amorphous InGaZnO4, O atom (bonded to 1 In and 3 Zn; 3.71 Å from the defect) at interstitial H (charge +1; as a hydroxyl; nearest metals Ga at 2.3 Å, Ga at 2.4 Å, Zn at 2.6 Å, Zn at 2.6 Å and Ga at 2.9 Å) / r²SCAN (remark: such values missed their lab check; a learned potential made the glass) / electric quadrupole coupling constant C_Q of the O-17 nucleus 2.72 MHz / η (EFG) 0.27
amorphous In-Ga-Zn oxide (In:Ga:Zn = 1:1:2), O atom (bonded to 2 In and 2 Zn; 3.80 Å from the defect) at interstitial H (charge -1; as H on metal; nearest metals In at 1.8 Å, In at 1.9 Å, Zn at 2.2 Å, Zn at 2.9 Å and Zn at 3.2 Å) / r²SCAN (remark: such values missed their lab check; a learned potential made the glass; usually not the lowest form at this charge; includes a lasting rearrangement of the glass) / electric quadrupole coupling constant C_Q of the O-17 nucleus 2.64 MHz / η (EFG) 0.43
amorphous In-Ga-Zn oxide (In:Ga:Zn = 3:1:2), O atom (bonded to 3 In and 1 Ga at 1.89 to 2.37 Å), defect-free, quenched sample 2 / LAK on r2SCAN geometries (remark: such values missed their lab check; a learned potential made the glass; the sign means little, as η is near 1) / electric quadrupole coupling constant C_Q of the O-17 nucleus 2.35 MHz
non-crystalline In-Zn oxide of metal composition In:Zn = 1:2, O atom (bonded to 1 In and 3 Zn; 3.30 Å from the defect) at interstitial H (charge +1; as a hydroxyl; nearest metals Zn at 2.3 Å, In at 2.6 Å, In at 2.8 Å, In at 2.9 Å and Zn at 3.2 Å) / LAK on r2SCAN geometries (remark: such values missed their lab check; a learned potential made the glass) / electric quadrupole coupling constant C_Q of the O-17 nucleus 2.03 MHz
amorphous In-Ga-Zn oxide (In:Ga:Zn = 3:1:1), O atom (bonded to 3 In and 1 Zn; 3.90 Å from the defect) at interstitial H (charge +1; as a hydroxyl; nearest metals In at 2.6 Å, In at 2.6 Å, In at 3.0 Å, Ga at 3.2 Å and In at 3.8 Å) / LAK on r2SCAN geometries (remark: such values missed their lab check; a learned potential made the glass) / electric quadrupole coupling constant C_Q of the O-17 nucleus -1.82 MHz
amorphous In-Ga-Zn oxide (In:Ga:Zn = 4:2:3), O atom (neighbours Ga at 1.83 Å (which has 4 O), Ga at 1.93 Å (4 O), In at 2.20 Å (5 O); 3.68 Å from the defect) at interstitial H (charge -1; as H on metal; nearest metals Ga at 1.8 Å, In at 1.8 Å, Zn at 2.5 Å, In at 2.8 Å and Ga at 2.8 Å) / HSE06 on r2SCAN geometries (remark: such values missed their lab check; a learned potential made the glass; usually not the lowest form at this charge) / electric quadrupole coupling constant C_Q of the O-17 nucleus 5.36 MHz / η (EFG) 0.43
a-InGaZnO (In:Ga:Zn = 1:3:2), O atom (bonded to 2 In and 1 Zn; 3.63 Å from the defect) at an O vacancy (charge +2; the missing O was bonded to 1 In, 1 Ga and 1 Zn; nearest metals Zn at 2.4 Å, In at 2.9 Å, Ga at 3.2 Å, Ga at 3.3 Å and Ga at 3.4 Å) / r²SCAN (remark: such values missed their lab check; a learned potential made the glass) / electric quadrupole coupling constant C_Q of the O-17 nucleus 4.94 MHz / η (EFG) 0.23
non-crystalline In-Ga oxide of metal composition In:Ga = 1:5, O atom (bonded to 3 Ga at 1.81 to 1.97 Å), pristine structure from quench run 1 / HSE06 on r2SCAN geometries (remark: such values missed their lab check; a learned potential made the glass) / electric quadrupole coupling constant C_Q of the O-17 nucleus 5.65 MHz